Simulation summary

Compound, System, Theory, Remark, Result
reaction Rh(acac)3* → Rh(acac)2* + acac* on Rh(211) precovered with 5.6 NH per nm², "1.78 nm² cell, acac: acetylacetonate", harmonic transition-state theory on r2SCAN+rVV10//rev-vdW-DF2, "the same calculation in rev-vdW-DF2 missed its lab check on clean surfaces' barriers; any barrier to entering the layer is left out; DFT didn't follow the whole path; the slab's lower magnetic state isn't used; may be too fast, as any rise to the separated fragments isn't counted", "log₁₀ of the reaction probability per gas-surface collision at 300 °C, without blocking by the layer -3.3"
reaction Ru(tmm)(CO)3* → Ru(tmm)(CO)2* + CO* on Ru(10-15) precovered with 8.9 O per nm², "1.69 nm² cell, tmm: trimethylenemethane", harmonic transition-state theory on RPBE//rev-vdW-DF2, "the layer has a lower arrangement that the search missed; the barrier may be far too high, as the path may not begin at the reactant's lowest pose; the layer rearranges into a higher form than its reference, and a lower one may exist; the search may have missed a lower arrangement of the layer; may be too fast, as any rise to the separated fragments isn't counted", "log₁₀ of the reaction probability per gas-surface collision at 300 °C, without blocking by the layer -10.6"
the reaction HCOOH* → HCOO* + H* on Mo(110) precovered with 1.1 PhMe per nm², 1.75 nm² cell, harmonic transition-state theory on rev-vdW-DF2, this method missed its lab check on clean surfaces' barriers; any barrier to entering the layer is left out, "log₁₀ of the reaction probability per gas-surface collision at 300 °C, without blocking by the layer 0.0"
the reaction Ir(C2H4)2(acac)* → Ir(C2H4)2* + acac* on Ir(111) precovered with 11.2 Al per nm², "1.61 nm² cell, acac: acetylacetonate", harmonic transition-state theory on optB88-vdW//rev-vdW-DF2, "the same calculation in rev-vdW-DF2 missed its lab check on clean surfaces' barriers; the surface itself rearranges; the search may have missed a lower arrangement of the layer; DFT didn't follow the whole path; may be too fast, as any rise to the separated fragments isn't counted", log10 of the reactive sticking probability at 300 °C 0.0